Computed values

| crystal | symmetry | system | theory | remark | defect formation energy [eV] |
|---|---|---|---|---|---|
| AlAs | I-4m2 | neutral aluminum-site vacancy, (001) biaxial strain ε = -1%, 32-atom cell, Al-rich limit | DFT (LDA) | doubtful: it includes the strain energy of another functional's geometry | 4.3 |
| WMoCuAl5 | P4/mmm | neutral Cu-on-Mo antisite, 32-atom cell, from the pure elements | DFT (r2SCAN) | doubtful: it includes the strain energy of another functional's geometry | 1.5 |
| alpha-cristobalite SiO2 | - | neutral interstitial fluorine, supercell of 24 atoms, under oxygen-rich conditions | DFT (PBE) | doubtful: it includes the strain energy of another functional's geometry | 0.7 |
| ordered Hf0.25Zr0.75S2 | P1 | neutral interstitial fluorine, 24-atom supercell, referenced to the pure elements | DFT (r2SCAN) | doubtful: it includes the strain energy of another functional's geometry | -1.7 |
| Sc3In2AlN6 | Cm | neutral N vacancy (next to 2 Al, 1 In and 3 Sc), 36-atom cell, from the pure elements | DFT (PBE) | doubtful: it includes the strain energy of another functional's geometry | 2.8 |
| Si2CGe | P3m1 | neutral Si-on-C antisite, 36-atom cell, from the pure elements | r2SCAN+rVV10 | doubtful: it includes the strain energy of another functional's geometry | -0.9 |
| MgCdSSe | Pmm2 | neutral Cd vacancy, 32-atom cell, from the pure elements | DFT (PBEsol) | - | 3.7 |
| GeSi11 | Cm | neutral Si vacancy (site 11 of 11), 36-atom cell, Ge-rich | PET-OMat-S (machine-learned potential) | - | 3.6 |
| ZnGaPS | R3m | neutral gallium-site vacancy, 28-atom supercell, referenced to the pure elements | PET-OMat-S (machine-learned potential) | - | 4.4 |
| Zr3Ta3Al2C4 | P-3m1 | neutral zirconium-site vacancy (6-fold site), 36-atom supercell, referenced to the pure elements | DFT (r2SCAN) | - | 5.9 |
| sudovikovite (PtSe2) | - | neutral selenium self-interstitial, (0001) biaxial strain ε = +1.6%, 27-atom cell, Pt-rich limit | PET-MAD-S 1.6 (machine-learned potential) | doubtful: it includes the strain energy of another functional's geometry | 4.2 |
| B-type Y2O3 | - | neutral yttrium-site vacancy (site 2 of 3), supercell of 30 atoms, under oxygen-rich conditions | MACE-MPA-0 (machine-learned potential) | - | 2.6 |